Calculated properties

Formula, Symmetry, Case, Theory, Remark, ΔE_f [eV]
LiBC5, Amm2, "point defect N_i^0, 28 atoms per supercell, pure elements as reference", WC, doubtful: it includes the strain energy of another functional's geometry, 2.73
YB2C2, P4/mbm, "point defect Va_C^0, 40 atoms per supercell, pure elements as reference", DFT (PBEsol), -, 3.33
nickel monosilicide (NiSi), Pmmn, "point defect Si_Ni^0, in the nickel-rich limit, using a cell of 32 atoms", DFT (PBEsol), -, 4.37
Zr2N, P42/mnm, "neutral N vacancy, 24-atom cell, N-rich", DFT (PBEsol), -, 4.56
orthorhombic lanthanum tantalate, -, "point defect Va_La^0, 24 atoms per supercell, pure elements as reference", DFT-LDA, -, 12.92
chromium nitride (CrN), I4/mmm, "point defect Va_Cr^0, in the chromium-rich limit, using a cell of 32 atoms", BLYP, doubtful: it includes the strain energy of another functional's geometry, 0.20
TiWSiGe, Pmm2, "point defect Va_Ge^0 (next to 2 Ge, 4 Si, 4 Ti and 2 W), 32 atoms per supercell, pure elements as reference", r2SCAN+rVV10, doubtful: it includes the strain energy of another functional's geometry, 2.17
HfSnO4, Cmmm, "neutral Sn vacancy, 24-atom cell, from the pure elements", DFT (PBEsol), -, 12.17
ordered Cd0.75Hg0.25Se0.5Te0.5, P3m1, "point defect Va_Cd^0 (site 3 of 3), 32 atoms per supercell, pure elements as reference", PET-OMat-S+D3(BJ) (machine-learned potential), -, 2.27
ordered GaSb0.5As0.5, P3m1, "point defect Va_As^0 (site 2 of 3), 36 atoms per supercell, pure elements as reference", WC, doubtful: it includes the strain energy of another functional's geometry, 2.84
Cu3Mg3As4, P-43m, "point defect Mg_i^0, 40 atoms per supercell, pure elements as reference", DFT-LDA, doubtful: it includes the strain energy of another functional's geometry, -2.21
ordered SnS1.5Te0.5, P3m1, "point defect Va_S^0 (site 2 of 3), 24 atoms per supercell, pure elements as reference", PET-OMAD-S (machine-learned potential), doubtful: it includes the strain energy of another functional's geometry, 1.13
YLuLa2O6, Pm, "point defect La_i^0, 30 atoms per supercell, pure elements as reference", rev-vdW-DF2, doubtful: it includes the strain energy of another functional's geometry, 6.54
VTiHf2O8, Pm, "point defect Va_O^0 (site 6 of 8), 24 atoms per supercell, pure elements as reference", DFT (PBEsol), -, 6.29
ordered CdSe0.5Te0.5, R3m, "point defect Cd_Te^0, 28 atoms per supercell, pure elements as reference", SevenNet-l3i5 (machine-learned potential), -, 1.99
NiMgO2, R-3m, "point defect Va_Ni^0, 28 atoms per supercell, pure elements as reference", DFT (PBE), -, 1.41
W3Nb2, Fmmm, "point defect Va_W^0 (14-fold site), in the niobium-rich limit, using a cell of 35 atoms", MACE-MPA-0 (machine-learned potential), -, 3.78
ordered Ge0.25Si0.75O2, Cmmm, "point defect Va_O^0 (site 3 of 3), 24 atoms per supercell, pure elements as reference", r2SCAN meta-GGA, doubtful: it includes the strain energy of another functional's geometry, 5.24
In3GaTe2Se2, P3m1, "neutral Ga interstitial, 32-atom cell, from the pure elements", optB88-vdW, doubtful: it includes the strain energy of another functional's geometry, 0.94
pyrite-type PtSb2, Pa-3, "neutral Sb-on-Pt antisite, 48-atom cell, Sb-rich", r2SCAN+D3(BJ), doubtful: it includes the strain energy of another functional's geometry, 1.10
SnNbS3Se, P3m1, "point defect Nb_i^0, 24 atoms per supercell, pure elements as reference", PET-OMat-S (machine-learned potential), doubtful: it includes the strain energy of another functional's geometry, -0.29
TiMo2Si6, C222, "neutral Mo vacancy, 36-atom cell, from the pure elements", PET-OMAD-S (machine-learned potential), -, 3.40
tetragonal CsHF2, I4/mcm, "neutral H vacancy, 32-atom cell, from the pure elements", DFT (PBE), -, 3.67
ordered In0.5Ga0.5Sb, P-4m2, "point defect Va_Sb^0 (next to 4 In), 24 atoms per supercell, pure elements as reference", RPBE, doubtful: it includes the strain energy of another functional's geometry, 1.56